Calculations on MnRuCo2Sn2 [#164] with PBE yield a formation enthalpy of -0.04 eV per atom.

With PBEsol, we obtain for PbCdSeTe [#156] a formation enthalpy of -0.30 eV per atom.

Calculations on baddeleyite-type titanium(IV) oxide [#14] with LAK (remark: doubtful: it includes the strain energy of another functional's geometry) yield a formation enthalpy of -3.37 eV per atom. Experiment gives TiO2 (phase not stated) a formation enthalpy of -944 kJ/mol (298 K).

Calculations on ZnTlScO4 [#160] with PW91 yield a formation enthalpy of -2.04 eV per atom.

Calculations on AuCu3Sn4 [#5] with PBE+D3(BJ) (remark: doubtful: it includes the strain energy of another functional's geometry) yield a formation enthalpy of -0.07 eV per atom.

With r2SCAN, we obtain for InSb3Te6 [#160] (remark: doubtful: it includes the strain energy of another functional's geometry) a formation enthalpy of -0.18 eV per atom.

With SevenNet-l3i5 (machine-learned potential), we obtain for RuCoCu2 [#225] a formation enthalpy of 0.35 eV per atom.

Calculations on Rb2ZnPtCl6 [#164] with SevenNet-l3i5 (machine-learned potential) yield a formation enthalpy of -1.27 eV per atom.